Simulation summary

Compound  Case  Method  Remark  Quadrupole coupling C_Q of ¹⁷O [MHz]
glassy InGaZnO4  O atom (bonded to 2 In and 1 Ga; 2.70 Å from the defect) at interstitial H (charge +1; as a hydroxyl; nearest metals In at 2.6 Å, Ga at 2.7 Å, Zn at 2.7 Å, Zn at 2.8 Å and Ga at 3.0 Å)  HSE06 on r²SCAN geometries  such values missed their lab check; a learned potential made the glass  5.14
In-Ga-Zn oxide (amorphous, 4:1:1 metal atomic ratio)  O atom (bonded to 2 In, 1 Ga and 1 Zn at 1.88 to 2.35 Å), defect-free quenched configuration #3  LAK on r²SCAN geometries  such values missed their lab check; a learned potential made the glass  4.43